| Formula | Theory | Remark | Result |
|---|---|---|---|
| melt-quenched amorphous Te81Sb19 | r2SCAN+rVV10 | a learned potential made the glass | ρ 5.816 g/cc; modulus of elasticity in tension 20.290 GPa; ⟨CN⟩ 2.475; mean bond length ⟨d⟩ 2.884 Å; per-atom formation energy 0.062 eV per atom |
| melt-quenched amorphous Si0.89La0.11O0.51N0.95 | r2SCAN+rVV10 | a learned potential made the glass | ρ 3.32 g/cc |
| a-Ni57Zn43 | r2SCAN | a learned potential made the glass; some cells are partly ordered | ρ 8.62 g/cc |
| amorphous Y65Sr30Al5 oxide | r2SCAN+rVV10 | a learned potential made the glass | ρ 4.821 g/cc; modulus of elasticity in tension 94.448 GPa; cation coordination number (mean) 5.825; mean bond length ⟨d⟩ 2.335 Å; per-atom formation energy -3.561 eV per atom |
| melt-quenched amorphous ZrO2-TiO2-Nb2O5-TeO2 (molar ratio 66:8.2:3.1:22.7) | r2SCAN+rVV10 | a learned potential made the glass | ρ 5.29 g/cc |
| amorphous Fe65Zr15B11C9 | r2SCAN | a learned potential made the glass | ρ 7.12 g/cc |
| amorphous W65Al19Ni16 | r2SCAN | a learned potential made the glass; some cells are partly ordered | ρ 14.8 g/cc |
| melt-quenched amorphous HfO2-Sc2O3 (molar ratio 66.7:33.3) | r2SCAN+rVV10 | a learned potential made the glass | ρ 6.92 g/cc |
| melt-quenched amorphous SiO2-SrO-Sc2O3 (molar ratio 54.9:41.5:3.6) | a learned potential | - | ρ 3.381 g/cc; number of atoms per unit volume 66.859 atoms/nm³; mean coordination number (CN) of cations 5.285 |
| amorphous Fe56B16Si16P12 | r2SCAN | a learned potential made the glass | ρ 6.34 g/cc |
| melt-quenched amorphous La2O3-HfO2-Bi2O3 (molar ratio 35.7:57.1:7.1) | r2SCAN+rVV10 | a learned potential made the glass | ρ 7.66 g/cc |
| amorphous Fe50Co30B20 | r2SCAN | a learned potential made the glass | ρ 7.684 g/cc; ⟨CN⟩ 12.175; mean bond length ⟨d⟩ 2.445 Å; per-atom formation energy 0.004 eV per atom |
| melt-quenched amorphous Se71Sb16Ge8Si5 | a learned potential | - | ρ 4.424 g/cc; number of atoms per unit volume 32.190 atoms/nm³ |
| a-Al20Ca60Ga20 | r2SCAN | a learned potential made the glass | ρ 2.40 g/cc |
| melt-quenched amorphous In2O3-SnO2-MgO (molar ratio 49.3:29.9:20.9) | r2SCAN+rVV10 | a learned potential made the glass | ρ 6.516 g/cc; modulus of elasticity in tension 109.635 GPa; cation coordination number (mean) 5.671; mean bond length ⟨d⟩ 2.127 Å; per-atom formation energy -1.899 eV per atom |
| amorphous Ge36Se64 | a learned potential | - | ρ 4.139 g/cc; number of atoms per unit volume 32.502 atoms/nm³; ⟨r⟩ 2.718 |
| melt-quenched amorphous Nb2O5-La2O3 (molar ratio 53:47) | r2SCAN+rVV10 | a learned potential made the glass | ρ 5.463 g/cc; modulus of elasticity in tension 80.858 GPa; cation coordination number (mean) 6.595; mean bond length ⟨d⟩ 2.261 Å; per-atom formation energy -3.336 eV per atom |
| amorphous Si35Al34La31 oxide | r2SCAN+rVV10 | a learned potential made the glass | ρ 4.113 g/cc; modulus of elasticity in tension 90.443 GPa; cation coordination number (mean) 5.108; mean bond length ⟨d⟩ 2.065 Å; per-atom formation energy -3.334 eV per atom |
| melt-quenched amorphous Ge49Se37In14 | r2SCAN+rVV10 | a learned potential made the glass | ρ 5.196 g/cc; modulus of elasticity in tension 44.555 GPa; ⟨CN⟩ 3.467; mean bond length ⟨d⟩ 2.559 Å; per-atom formation energy -0.141 eV per atom |
| amorphous Al43Sc29Hf28 oxide | r2SCAN+rVV10 | a learned potential made the glass | ρ 5.442 g/cc; modulus of elasticity in tension 142.428 GPa; cation coordination number (mean) 5.472; mean bond length ⟨d⟩ 1.998 Å; per-atom formation energy -3.535 eV per atom |
| amorphous Bi57Ta21Hf13Zn9 oxide | r2SCAN+rVV10 | a learned potential made the glass | ρ 8.599 g/cc; modulus of elasticity in tension 69.231 GPa; cation coordination number (mean) 5.491; mean bond length ⟨d⟩ 2.177 Å; per-atom formation energy -2.152 eV per atom |
| amorphous Co81Hf10Ta9 | r2SCAN | a learned potential made the glass; some cells are partly ordered | ρ 10.9 g/cc |
| a-Co71Hf20Zr9 | r2SCAN | a learned potential made the glass | ρ 10.3 g/cc |
| melt-quenched amorphous Si0.82Mg0.18O1.44N0.25 | r2SCAN+rVV10 | a learned potential made the glass; the cells have voids | ρ 2.51 g/cc |